Calculated properties

## rhombohedral Ru₄Ge₃Si (R3, No. 146), -1.5% biaxial strain parallel to (0001)
rev-vdW-DF2 results
remark: doubtful: the gap is so narrow that the bands may be crossed or inverted
calculated band gap: 0.13 eV